First-principles data

Q: What does transition-state theory on ωB97M-V//r²SCAN+rVV10 give for the reaction [C4H8O]* + Mo(PhEt)2 → [C4H8O]Mo(PhEt)* + PhEt (Mo(PhEt)2 = bis(ethylbenzene)molybdenum) at a full inhibitor layer of butanal (bound by butanal → C4H8O*; 0.9 per nm²) on a-Si3N4 slab terminated by NH2 (4.3 nm⁻²) and NH (4.3 nm⁻²) (1.16 nm² cell, gas at 10 Pa) (remark: not checked against measurements; crowded by its periodic images; from a constrained structure, not a true saddle; its edge-sharing tetrahedra may be unusually reactive; one patch of a glass that a learned potential made; the slab has a lower form; with estimated vibrations)?
A: The log10 of the net rate per site in s⁻¹, ignoring competing reactions (150 °C) is -18.2, the log10 of the net rate per site in s⁻¹, ignoring competing reactions (250 °C) is -15.0 and the log10 of the net rate per site in s⁻¹, ignoring competing reactions (350 °C) is -13.1.

Task: estimate the transition-state theory on rev-vdW-DF2//r²SCAN+rVV10 result for the reaction SiH3(NiPr2) → SiH2(NiPr2)* + H* (SiH3(NiPr2) = (diisopropylamino)silane) at a full inhibitor layer of aniline (bound by aniline → C6H6N* + ½ H2; 1.9 per nm²), less one molecule per cell, on clean ruthenium (0001) surface (1.57 nm² cell, gas at 10 Pa) (remark: not checked against measurements; an upper limit; other bonds change too; with estimated vibrations).
Answer: log10 of the net rate per site in s⁻¹, ignoring competing reactions (150 °C) 4.3, log10 of the net rate per site in s⁻¹, ignoring competing reactions (250 °C) 4.3 and log10 of the net rate per site in s⁻¹, ignoring competing reactions (350 °C) 4.3

Task: estimate the transition-state theory on ωB97M-V//r²SCAN+rVV10 result for the reaction O-H* + HfCp2Cl2 → O-Hf(C5H5)2Cl* + HCl (HfCp2Cl2 = dichlorobis(cyclopentadienyl)hafnium) at a full inhibitor layer of bis(dimethylamino)dimethylsilane (bound by SiMe2(NMe2)2 + H* → SiC4H12N* + C2H7N; 1.7 per nm²), less one molecule per cell, on a-HfO2 slab with 6.7 surface OH per nm² (1.19 nm² cell, gas at 10 Pa) (remark: not checked against measurements; from a constrained structure, not a true saddle; one patch of a glass that a learned potential made; with estimated vibrations).
Answer: log10 of the net rate per site in s⁻¹, ignoring competing reactions (150 °C) -4.5, log10 of the net rate per site in s⁻¹, ignoring competing reactions (250 °C) -1.8 and log10 of the net rate per site in s⁻¹, ignoring competing reactions (350 °C) -1.4

Q: What does transition-state theory on optB88-vdW//r²SCAN+rVV10 give for the reaction O-H* + CoCp2 → O-Co(C5H5)* + CpH (CoCp2 = bis(cyclopentadienyl)cobalt) at a full inhibitor layer of bis(dimethylamino)dimethylsilane (bound by SiMe2(NMe2)2 + H* → SiC4H12N* + C2H7N; 2.1 per nm²) on a-SiO2 slab with 4.1 surface OH per nm² (1.45 nm² cell, gas at 10 Pa) (remark: not checked against measurements; one patch of a glass that a learned potential made; the slab has a lower form; with estimated vibrations)?
A: The log10 of the net rate per site in s⁻¹, ignoring competing reactions (150 °C) is -20.0, the log10 of the net rate per site in s⁻¹, ignoring competing reactions (250 °C) is -16.4 and the log10 of the net rate per site in s⁻¹, ignoring competing reactions (350 °C) is -13.9.

Q: What does transition-state theory on rev-vdW-DF2//r²SCAN+rVV10 give for the reaction [C11H19O2]* + Mo(CO)6 → [C11H19O2]Mo(CO)5* + CO at a full inhibitor layer of 2,2,6,6-tetramethyl-3,5-heptanedione (enol) (bound by Hthd + OH* → C11H19O2* + H2O; 1.8 per nm²), less one molecule per cell, on a-Al2O3 slab with 7.2 surface OH per nm² (1.11 nm² cell, gas at 10 Pa) (remark: not checked against measurements; one patch of a glass that a learned potential made; the slab has a lower form; with estimated vibrations)?
A: The log10 of the net rate per site in s⁻¹, ignoring competing reactions (150 °C) is -16.4, the log10 of the net rate per site in s⁻¹, ignoring competing reactions (250 °C) is -13.5 and the log10 of the net rate per site in s⁻¹, ignoring competing reactions (350 °C) is -11.4.

Q: What does transition-state theory on optB88-vdW//r²SCAN+rVV10 give for the reaction Hf(NMe2)4 → C8H23HfN4* + H* (by C-H scission; Hf(NMe2)4 = tetrakis(dimethylamido)hafnium) at a full inhibitor layer of butanal (bound by butanal → C4H7O* + ½ H2; 4.0 per nm²), less one molecule per cell, on clean tungsten (110) surface (1.48 nm² cell, gas at 10 Pa) (remark: not checked against measurements; assumes that the H is carried off; with estimated vibrations)?
A: The log10 of the net rate per site in s⁻¹, ignoring competing reactions (150 °C) is -0.9, the log10 of the net rate per site in s⁻¹, ignoring competing reactions (250 °C) is -2.0 and the log10 of the net rate per site in s⁻¹, ignoring competing reactions (350 °C) is -2.7.

Task: estimate the transition-state theory on rev-vdW-DF2//r²SCAN+rVV10 result for the reaction Ru(EtCp)2 → C14H17Ru* + H* (by C-H scission, on the surface's metal atoms; Ru(EtCp)2 = bis(ethylcyclopentadienyl)ruthenium) on bare TiN(100) (1.16 nm² cell, gas at 10 Pa) (remark: this method missed its lab check on sticking probabilities; assumes that the H is carried off; crowded by its periodic images; its electronic state is in doubt).
Answer: log10 of the net rate per site in s⁻¹, ignoring competing reactions (150 °C) -5.3, log10 of the net rate per site in s⁻¹, ignoring competing reactions (250 °C) -4.5, log10 of the net rate per site in s⁻¹, ignoring competing reactions (350 °C) -3.9 and log10 of the net rate per site in s⁻¹, ignoring competing reactions (450 °C) -3.4